Simulation summary

- monoclinic Pb3MgZnSn3S8 (Cm, #8): LDA (remark: doubtful: it includes the strain energy of another functional's geometry) mixing energy relative to Pb3Mg2Sn3S8 and Pb3Zn2Sn3S8 in the Cm structure 14.17 meV per atom